DFT results

r2SCAN meta-GGA run on CaCoO3 [C2/m] finished: largest atomic moment = 0.79 μB, magnetisation = 0.22 T, lead of parallel spins over the best other order = 4 meV per magnetic atom